Simulation summary

Ca2AlVO5 (Cm) / r2SCAN+U / formation energy per atom: -3.16 eV atom⁻¹
K2Ra2V3F12 (P-3m1) / r2SCAN+rVV10 / formation energy per atom: -3.41 eV atom⁻¹
CuCoMnF6 (P21) / r2SCAN+U / formation energy per atom: -2.33 eV atom⁻¹
inverse spinel diiron nickel tetraoxide (Imma) / PBE+U / formation energy per atom: -1.56 eV atom⁻¹ [measured: NiFe2O4 (Fd-3m): formation enthalpy = -1084 kJ/mol (298 K)]
Te18Cl2 (C2) / r2SCAN+D4 / formation energy per atom: -0.07 eV atom⁻¹
Mo2CF2 (R-3m) / r2SCAN+rVV10 / formation energy per atom: -1.12 eV atom⁻¹
SbAs3Se6 (P1) / r2SCAN+D4 / formation energy per atom: -0.17 eV atom⁻¹
ScMn2P2 (I4/mmm) / DFT (PBE) / formation energy per atom: -0.89 eV atom⁻¹
LiB2F7 (P-1) / r2SCAN meta-GGA / formation energy per atom: -3.10 eV atom⁻¹
KPt2ScTe6 (P-31m) / r2SCAN+rVV10 / formation energy per atom: -0.72 eV atom⁻¹
Os3Ge4As3 (I4mm) / r2SCAN meta-GGA / formation energy per atom: -0.08 eV atom⁻¹
chromium antimonate (CrSbO4) (Cmmm) / r2SCAN+U / formation energy per atom: -1.99 eV atom⁻¹
Cs2OsO4 (Amm2) / r2SCAN meta-GGA / formation energy per atom: -1.54 eV atom⁻¹
rock-salt scandium(III) nitride (Fm-3m) / HSE06 hybrid DFT / formation energy per atom: -2.07 eV atom⁻¹ [measured: formation enthalpy = -313.8 kJ/mol (298.15 K)]
Hf3Rh2IrBi3 (I-4m2) / DFT (PBE) / formation energy per atom: -0.61 eV atom⁻¹
Li2(N3)Cl (P21/m) / DFT (PBE) / formation energy per atom: -0.69 eV atom⁻¹
La2MoO6 (I-42m) / HSE06 hybrid DFT / formation energy per atom: -2.94 eV atom⁻¹
MgMn2P2 (P4mm) / r2SCAN+rVV10 / formation energy per atom: -0.57 eV atom⁻¹
K2PbO3 (C2/m) / r2SCAN meta-GGA / formation energy per atom: -1.40 eV atom⁻¹
Mg3Ir3Ga2 (P-4m2) / r2SCAN meta-GGA / formation energy per atom: -0.43 eV atom⁻¹
Tl2SeCl4 (P4/mmm) / r2SCAN+rVV10 / formation energy per atom: -0.85 eV atom⁻¹
Mn3AsS2 (Immm) / r2SCAN meta-GGA / formation energy per atom: -0.78 eV atom⁻¹
AgBiCdSe3 (Cmcm) / r2SCAN meta-GGA / formation energy per atom: -0.41 eV atom⁻¹
Sr2TaMoO6 (P21/c) / r2SCAN+U / formation energy per atom: -3.10 eV atom⁻¹